DFT results

amorphous SiO2 with a surface OH density of 4.1 nm⁻², band of the Si-O stretch of OH bonded to Si (mixed with the antisymmetric Mo-O stretch of O bonded to Mo and Si; Si-O stretch of O bonded to Mo and Si; the lower in wavenumber of 2 such; one mode per cell) at the reacting site after the step O-H* + O-MoCl4* → (O)2MoCl3* + HCl (earlier: MoCl5 binds at O-H and loses Cl as HCl), lateral cell size 1.5 nm² by PBEsol (remark: one small patch, and a learned potential made the glass; the product may have lower forms) → average bond length for the stretching mode 1.628 Å